First-principles data

[M05] ordered LiIn0.5Al0.5Se2 (space group #121), Pb incorporated on the In sublattice, 1-in-4 replacement: calculated gap between the highest occupied and lowest unoccupied levels = 0.000 eV
[WC] reidite (zirconium silicate) (space group #88), As incorporated on the O sublattice, 1-in-16 replacement: calculated gap between the highest occupied and lowest unoccupied levels = 0.367 eV
[DD-RSH-CAM] Rb2Cd2OSe2 (space group #12), P incorporated on the Se sublattice, 1-in-8 replacement: calculated gap between the highest occupied and lowest unoccupied levels = 1.530 eV, cell spin magnetic moment = 1 μB, largest local magnetic moment (spin contribution) = 0.469 μB
[DFT (PBEsol)] alpha-zinc phosphide, Ru incorporated on the Zn sublattice (site 3 of 3), 1-in-24 replacement: calculated gap between the highest occupied and lowest unoccupied levels = 0.000 eV
[DFT (LDA)] ordered Sn0.8Ge0.2S0.9Se0.1 (space group #1), neutral Se on the S site (site 2 of 9), simulation box of 40 atoms (remark: doubtful: the k-points may have missed a band edge, or a crossing of bands): calculated gap between the highest occupied and lowest unoccupied levels = 0.086 eV
[DD-r²SCANH] MgCu2SiS4 (space group #31), Ta incorporated on the Mg sublattice, 1-in-4 replacement: calculated gap between the highest occupied and lowest unoccupied levels = 1.400 eV, cell spin magnetic moment = 1 μB, largest local magnetic moment (spin contribution) = 0.585 μB
[hybrid DFT (HSE06)] SrSe2 (space group #15), neutral Sr self-interstitial, simulation box of 24 atoms: calculated gap between the highest occupied and lowest unoccupied levels = 0.000 eV
[DFT (PBEsol)] TaNbP2 (space group Pc), neutral Ta-on-P antisite (site 2 of 2), 32-atom cell: calculated gap between the highest occupied and lowest unoccupied levels = 0.000 eV
[mBEEF] InGa5AlSb7 (space group #8), Se incorporated on the Sb sublattice (site 4 of 7), 1-in-21 replacement: calculated gap between the highest occupied and lowest unoccupied levels = 0.000 eV
[RS-DDH] SrAl2O4 (space group P63), P substituting for O (site 2 of 4), 1 in 24: calculated gap between the highest occupied and lowest unoccupied levels = 3.938 eV, cell spin magnetic moment = 1 μB, largest local magnetic moment (spin contribution) = 0.341 μB
[r²SCANh] chalcopyrite silver aluminum telluride, Fe incorporated on the Al sublattice, 1-in-8 replacement: calculated gap between the highest occupied and lowest unoccupied levels = 1.105 eV, cell spin magnetic moment = 5 μB, largest local magnetic moment (spin contribution) = 3.772 μB
[hybrid DFT (HSE06)] chalcopyrite cadmium tin arsenide (space group #122), Ag incorporated on the Sn sublattice, 1-in-8 replacement: calculated gap between the highest occupied and lowest unoccupied levels = 0.000 eV